Calculated properties

## Cd2Mg4SOTe4 in C2
SevenNet-0+D3(BJ) (machine-learned potential) results
remark: without LO-TO splitting
maximum zone-center phonon frequency (no LO-TO splitting): 470 1/cm

## V3Cu in Cmmm
r2SCAN meta-GGA results
remark: without LO-TO splitting
maximum zone-center phonon frequency (no LO-TO splitting): 279 1/cm

## monoclinic MgZn3Se2Te2 in Pm
AM05 results
mean atomic volume: 27.1 Å³ per atom

## monoclinic Ga2Al2N3Sb in Cm
BLYP results
density of states N(E) averaged over approximately EF ± 0.2 eV: 0.204 states/eV per atom

## hexagonal Zr3In in P6_3/mmc
r2SCAN meta-GGA results
density of states N(E) averaged over approximately EF ± 0.2 eV: 0.894 states/eV per atom

## rhombohedral SrNiAuGa in R3m
DFT (PBEsol) results
remark: without LO-TO splitting
maximum zone-center phonon frequency (no LO-TO splitting): 216 1/cm

## monoclinic PTeS in C2/m
DFT (PBEsol) results
mean atomic volume: 23.5 Å³ per atom

## monoclinic CuAlSeTe in Cc
DFT-LDA results
mean atomic volume: 23.2 Å³ per atom